PBEsol+SOC gives a (0001)-oriented surface of rhombohedral dysprosium oxide fluoride (12.6 Å film) a specific surface energy of 1.1 J/m2.
GGA-PBEsol gives a (100)-oriented surface of tetragonal Cs2AuH5 (I4mm, tetragonal) (6.2 Å film) a specific surface energy of 0.1 J/m2.
vdW-DF-C09 gives the (101) surface of CrRh2 (I4/mmm) (12.9 Å film) (remark: doubtful: it includes the strain energy of another functional's geometry) a specific surface energy of 3.2 J/m2.
r²SCAN predicts that a (11-20)-oriented surface of trigonal Rb2YScS4 (P-3m1, trigonal) (7.8 Å film) has a specific surface energy of 0.6 J/m2.
HSE06 predicts that a (110)-oriented surface of tetragonal NbPdGa (I4mm, tetragonal) (10.2 Å film) (remark: doubtful: it includes the strain energy of another functional's geometry) has a specific surface energy of 1.9 J/m2.
r2SCAN+rVV10+SOC predicts that a (10-10)-oriented surface of hexagonal Sc6RuP2 (P-62m, hexagonal) (18.5 Å film) has a specific surface energy of 1.1 J/m2.
HSE06 predicts that the (110) surface of RhPt4Al5 (P4/m) (9.5 Å film) (remark: doubtful: it includes the strain energy of another functional's geometry) has a specific surface energy of 1.8 J/m2.
HSE06 predicts that a (10-11)-oriented surface of rhombohedral Mg8LaSb6 (R-3, rhombohedral) (13.3 Å film) (remark: doubtful: it includes the strain energy of another functional's geometry) has a specific surface energy of 0.6 J/m2.
HSE06 predicts that a (0001)-oriented surface of hexagonal Mg2PdAl (P63/mmc, hexagonal) (4.3 Å film) (remark: doubtful: it includes the strain energy of another functional's geometry) has a specific surface energy of 0.9 J/m2.
r²SCAN predicts that a (010)-oriented surface of monoclinic Ba2Ag2Sn (C2/c, monoclinic) (9.4 Å film) has a specific surface energy of 0.7 J/m2.
PET-OMAD-S (machine-learned potential) gives a (10-10)-oriented surface of hexagonal SrIn5 (P6/mmm, hexagonal) (9.0 Å film) a specific surface energy of 0.6 J/m2.
r2SCAN+rVV10 gives the (0001) surface of Ni3Au2In2 (R-3m) (6.7 Å film) a specific surface energy of 1.5 J/m2.